Calculated properties

monoclinic NiSiZr2 in P21/m, no. 11 / r2SCAN / formation enthalpy: -0.73 eV per atom
L12-ordered AgCu3 / r2SCAN / formation enthalpy: 0.10 eV per atom
rhombohedral Al3Y2Zn in R-3m, no. 166 / r2SCAN / formation enthalpy: -0.54 eV per atom
BaSn3O4 in P-62c / r²SCAN+rVV10 / formation enthalpy: -1.92 eV per atom
orthorhombic AsNaZn in Pnma, no. 62 / HSE06 / formation enthalpy: -0.50 eV per atom
monoclinic Al4O7Sr in C2/c, no. 15 / r²SCAN0 / formation enthalpy: -3.38 eV per atom
orthorhombic Sc4Se6Y in Cmcm, no. 63 / r2SCAN / formation enthalpy: -1.95 eV per atom
tetragonal BeCu2GeTe4 in I-4, no. 82 / r2SCAN / formation enthalpy: -0.20 eV per atom
orthorhombic MnO4V in Cmcm, no. 63 / HSE06 / formation enthalpy: -2.17 eV per atom
Ca5VO6 in C2/m / r²SCAN+U / formation enthalpy: -3.08 eV per atom
Hg4In3 in P-1 / r2SCAN / formation enthalpy: -0.01 eV per atom
orthorhombic GaPr2 in Pnma, no. 62 / rev-vdW-DF2 / formation enthalpy: -0.40 eV per atom
trigonal Co2In3La9 in P-3m1, no. 164 / r2SCAN / formation enthalpy: -0.33 eV per atom
B2CaO4(I), spin polarization neglected / HSE06 / formation enthalpy: -2.81 eV per atom [measured: CaB2O4 (Pbcn): formation enthalpy -2077 kJ/mol (298 K)]
trigonal CaCu2S2 in P-3m1, no. 164 / r2SCAN / formation enthalpy: -1.11 eV per atom
ScTiAs in P4/nmm / r2SCAN / formation enthalpy: -1.12 eV per atom
tetragonal Br4CuMn in I-4, no. 82 / r2SCAN / formation enthalpy: -0.78 eV per atom
monoclinic S2Sc3Te2 in C2/m, no. 12 / r2SCAN / formation enthalpy: -1.79 eV per atom
natroxalate (C2Na2O4) / r2SCAN / formation enthalpy: -1.65 eV per atom [measured: formation enthalpy -1318 kJ/mol, or -1.7075 eV/atom (298 K)]
NiV2O6 in C2/m / r²SCAN+U / formation enthalpy: -2.10 eV per atom
orthorhombic Ca2IrP2Pd in Pmc21, no. 26 / r2SCAN / formation enthalpy: -1.07 eV per atom
monoclinic CrMn5O8 in C2/m, no. 12 / r2SCAN / formation enthalpy: -2.14 eV per atom
tetragonal BGaNb4 in P4/mcc, no. 124 / r2SCAN / formation enthalpy: -0.47 eV per atom
monoclinic PbSe4Sn3 in Pm, no. 6 / r²SCAN+rVV10 / formation enthalpy: -0.52 eV per atom